Computed values

monoclinic Tl2NbBr4Cl2 [C2/m] was studied in r2SCAN+rVV10, where its nearest neighbours (Nb–Cl) equals 2.35 Å, its nearest neighbours (Nb–Br) equals 2.61 Å and its nearest neighbours (Tl–Br) equals 3.32 Å.
Within DFT-r2SCAN, tetragonal YAg8Al4 [I4/mmm] is found to have a nearest neighbours (Ag–Al) of 2.68 Å, a nearest neighbours (Al–Al) of 2.68 Å and a nearest neighbours (Y–Ag) of 3.17 Å.
monoclinic Na4MgSi2Te6 [C2] was studied in r2SCAN+rVV10, where its nearest neighbours (Si–Si) equals 2.34 Å, its nearest neighbours (Si–Te) equals 2.50 Å, its nearest neighbours (Mg–Te) equals 2.95 Å and its nearest neighbours (Na–Te) equals 3.12 Å.
CaLa2Pd [Cmcm] was studied in DFT-r2SCAN, where its nearest neighbours (La–Pd) equals 2.98 Å and its nearest neighbours (Ca–Pd) equals 3.14 Å.